Simulation summary

Task: estimate the PBEsol on r²SCAN geometries result for shear displacement by [001] across the (110) plane in nickel monoaluminide in Pm$\bar{3}$m (under 3% compressive strain along the plane's normal, counting the work against that constant stress) (remark: not checked against measurements).
Answer: γ$_{us}$ (normal relaxation only) 1691 mJ/m²

Q: What does rev-vdW-DF2 give for the surface reaction Ni(CO)$_{2}$_ads → Ni(CO)_ads + CO_ads at the Ni/Si-terminated (111) surface of NiSi (remark: this method missed its lab check; no saddle was found on the path)?
A: The peak energy of the proposed reaction pathway with respect to the adsorbed reactant is 0.11 eV.

Task: estimate the LDA on PBEsol geometries result for Ta lattice sites left vacant at random in tantalum trialuminide in I4/mmm (D022 structure, 6.2 per 100 lattice sites, or 25% of the Ta sites).
Answer: density of states at the Fermi level 0.27 states/(eV atom)

Q: What does LDA on r²SCAN+rVV10 geometries give for a free-standing (001) film of 8 cation layers cut from polar orthorhombic (Pca21) ZrO2 (polar axis c, in-plane lattice relaxed, with areas as cut, bare, faces named by its polarization as cut) (remark: not checked against measurements)?
A: The energy of the uncleaved crystal above the bulk monoclinic phase (space group P21/c) is 40.1 meV per cation.

Task: estimate the scalar-relativistic PBE0 result for a single gas-phase pair of neutral H and Zn atoms (lowest electronic state found, classical scattering by the repulsive part of the potential, by centre-of-mass energy) (remark: not checked against measurements).
Answer: σ$_{MT}$(E = 100 eV) 0.763 Å², σ$_{MT}$(E = 300 eV) 0.349 Å², σ$_{MT}$(E = 1000 eV) 0.127 Å² and σ$_{MT}$(E = 3000 eV) 0.0391 Å²

Q: What does transition-state theory on r²SCAN+rVV10 give for the reaction Si-H + H2 → Si-H + H2 of one molecule with one Si-H bond in a-Si:H (10% H, H$_{12}$Si$_{108}$ cell) (at one 1.5 Å bond picked for a low transition state, with the attacked Si bonded to 1 H and 3 Si, and the leaving H to 1 Si) (remark: not checked against measurements; a learned potential made the glass; other bonds change too; some cells of the glass have a lower form; may be several orders of magnitude too high; the highest of 2 saddles; a higher saddle may lie on the way; no tunnelling or back reaction)?
A: The log₁₀ k$_{eff}$ (effective rate per bond in s⁻¹, equilibrium with 1 bar gas, 25 °C) is -26.5.

Task: estimate the DFT-HSE06 result for F on S's site in free-standing monolayer 1T-PtS2 (remark: such values missed their lab check).
Answer: (+/0) CTL above the VBM 1.18 eV, (+/0) CTL below the CBM 1.51 eV, (+1/0) charge transition level relative to the vacuum level -5.84 eV, (0/-) CTL above the VBM 2.28 eV, (0/-) CTL below the CBM 0.41 eV and (0/-1) charge transition level relative to the vacuum level -4.74 eV

Q: What does rev-vdW-DF2//r²SCAN+rVV10 give for the reaction RuO4 → RuO3* + O* at a full inhibitor layer of butylphosphonic acid (bound by BuPO3H2 → PC4H10O3* + ½ H2; 5.7 per nm²) on Ru (0001), bare (1.57 nm² cell) (remark: not checked against measurements; includes a rearrangement of the surface; other bonds change too; the inhibitors move aside, over an unknown barrier; the reference layer relaxed to a lower form)?
A: The energy change of reaction from isolated reactants to adsorbed products is -2.87 eV.

Task: estimate the rev-vdW-DF2 result for the reaction Cu(C2H5)* + H* → Cu* + C2H6* on Al-terminated θ-CuAl2(001).
Answer: Cu-C bond length in the transition state (breaking bond) 2.09 Å, length of the forming C-H bond in the transition state 1.69 Å, imaginary frequency of the transition state (magnitude, rigid slab) 1043 1/cm, net atomic Bader charges summed over the adsorbate in the transition state -0.90 e and zero-point energy correction to the forward activation energy 0.00 eV

Q: What does PBE0-D3(BJ)//ωB97X-D3(BJ) give for Co(CO)$_{2}$(NO) + HI → CoHI(CO)$_{2}$(NO) (gas phase, oxidative addition) (remark: the same calculation in ωB97M-V missed its lab check on transition metals' reaction enthalpies; spin-contaminated; the path may end in a higher isomer of the product)?
A: The ΔH$_{rxn}$ at 298 K is -61.0 kJ/mol.

Task: estimate the DFT-r2SCAN result for an In atom (with a share of the trapped electrons; neighbours O at 2.30, 2.31, 2.53 and 2.61 Å; nearest metal In at 2.99 Å; 3.05 Å from the defect) at interstitial H (charge -1; as a hydroxyl; nearest metals Ga at 2.4 Å, In at 2.4 Å, Zn at 2.5 Å, Zn at 2.7 Å and In at 3.1 Å) in amorphous In-Ga-Zn-O (In:Ga:Zn = 2:2:1) (remark: not checked against measurements; a learned potential made the glass; metals trap two of the electrons, and in HSE06 such forms are almost never as stable as charge +1; includes a lasting rearrangement of the glass; without the cell's charged background, about 0.2 eV higher per unit of positive charge; with the core hole its sign may differ).
Answer: initial-state In 1s core-level shift (CLS) from the mean In binding energy in the defect-free film 0.67 eV and defect-induced initial-state shift in the In 1s binding energy of the same atom 0.48 eV

Q: What does B2GP-PLYP-D3(BJ)//ωB97X-D3(BJ) give for the gas-phase dissociative electron attachment e⁻ + Mo(CO)4(SMe2) → Mo(CO)3(SMe2)⁻ + CO (remark: not checked against measurements)?
A: The thermochemical threshold at 0 K is 0.65 eV.